DFT results

We ran DFT (PBEsol) on Al2PdCuTa2 in #12 and found that its E_f is -0.4 eV atom⁻¹.